Simulation summary

Task: estimate the DFT-HSE06 result for SrCaAgMg (P$\bar{1}$) (SL with (m, n) = (2, 2)).
Answer: density of states within about 0.4 eV of the Fermi energy 0.635 states/eV per atom

Task: estimate the DFT-r2SCAN result for ordered IrSn$_{0.5}$Ge$_{0.5}$ (P$\bar{6}$m2) (SL with (m, n) = (1, 1)).
Answer: density of states within about 0.4 eV of the Fermi energy 0.345 states/eV per atom

Task: estimate the HLE17 result for Zr3Ti3CN2 (P31m) (1 + 1 superlattice).
Answer: density of states within about 0.4 eV of the Fermi energy 0.735 states/eV per atom, near-E$_{F}$ spin polarization -15.98 % and largest atomic spin magnetic moment 0.626 Bohr magnetons

Q: What does AM05 give for Co$_{2}$Cu (I4/mmm)?
A: The density of states within about 0.4 eV of the Fermi energy is 1.063 states/eV per atom, the near-E$_{F}$ spin polarization is -48.97 % and the largest atomic spin magnetic moment is 1.465 Bohr magnetons.

Q: What does DFT-PBEsol give for LaCoCuSi$_{2}$ (P4/nmm)?
A: The density of states within about 0.4 eV of the Fermi energy is 0.656 states/eV per atom.

Q: What does DFT-r2SCAN give for AgAuIn$_{4}$ (P$\bar{6}$m2) (SL with (m, n) = (1, 1))?
A: The density of states within about 0.4 eV of the Fermi energy is 0.340 states/eV per atom.

Task: estimate the TASK result for Sr$_{2}$CdNBi (P4/mmm).
Answer: density of states within about 0.4 eV of the Fermi energy 0.118 states/eV per atom

Task: estimate the DFT-r2SCAN result for NbGeO$_{4}$ (P$\bar{4}$2$_{1}$m) (SL with (m, n) = (2, 2)).
Answer: density of states within about 0.4 eV of the Fermi energy 0.307 states/eV per atom

Q: What does HSEsol give for PdCuSe$_{4}$ (P2/m)?
A: The density of states within about 0.4 eV of the Fermi energy is 0.328 states/eV per atom.

Q: What does SG4 give for AgAu (P4/nmm) (SL with (m, n) = (2, 2))?
A: The density of states within about 0.4 eV of the Fermi energy is 0.277 states/eV per atom.

Task: estimate the r²SCAN+D3(BJ) result for Cu$_{2}$TlInSe$_{4}$ (I$\bar{4}$) (SL with (m, n) = (1, 1)).
Answer: density of states within about 0.4 eV of the Fermi energy 0.147 states/eV per atom

Q: What does MS-PBEl give for Ga$_{2}$SnBi$_{2}$ (I4/mmm)?
A: The density of states within about 0.4 eV of the Fermi energy is 0.461 states/eV per atom.

Q: What does DFT-PBEsol give for NbRuIrCu (Pmmm)?
A: The density of states within about 0.4 eV of the Fermi energy is 0.751 states/eV per atom.

Q: What does MVS give for MgHfZrIn (Pmmm) (SL with (m, n) = (2, 2))?
A: The density of states within about 0.4 eV of the Fermi energy is 0.771 states/eV per atom.

Q: What does r²SCAN-L give for Nb6CoRh (Pm-3) (1 + 1 superlattice)?
A: The density of states within about 0.4 eV of the Fermi energy is 0.964 states/eV per atom.

Task: estimate the DFT (LDA) result for CaRhGeN (P4/nmm).
Answer: density of states within about 0.4 eV of the Fermi energy 0.245 states/eV per atom

Q: What does optB88-vdW give for Sc4Os3Ru3Co2 (R-3m) (1 + 1 superlattice)?
A: The density of states within about 0.4 eV of the Fermi energy is 1.021 states/eV per atom, the near-E$_{F}$ spin polarization is -15.12 % and the largest atomic spin magnetic moment is 0.561 Bohr magnetons.

Q: What does DFT-r2SCAN give for Mn$_{4}$Co$_{2}$SnSi (P$\bar{4}$m2) (SL with (m, n) = (1, 1))?
A: The density of states within about 0.4 eV of the Fermi energy is 0.824 states/eV per atom, the near-E$_{F}$ spin polarization is -40.76 % and the largest atomic spin magnetic moment is 3.252 Bohr magnetons.

Q: What does rev-vdW-DF2 give for A15 V$_{3}$Pt?
A: The density of states within about 0.4 eV of the Fermi energy is 1.245 states/eV per atom.

Q: What does WC give for niobium carbide (P$\bar{6}$m2)?
A: The density of states within about 0.4 eV of the Fermi energy is 0.764 states/eV per atom.

Task: estimate the vdW-DF result for CoZnSn (Amm2).
Answer: density of states within about 0.4 eV of the Fermi energy 0.627 states/eV per atom

Task: estimate the DFT-r2SCAN result for Mg2TiNb2In (Amm2) (1 + 1 superlattice).
Answer: density of states within about 0.4 eV of the Fermi energy 0.888 states/eV per atom

Q: What does AM05 give for MgCdScN (P2/m) (1 + 1 superlattice)?
A: The density of states within about 0.4 eV of the Fermi energy is 0.752 states/eV per atom.

Q: What does r²SCAN-L give for HfZrCN (P$\bar{6}$m2) (SL with (m, n) = (2, 2))?
A: The density of states within about 0.4 eV of the Fermi energy is 0.292 states/eV per atom.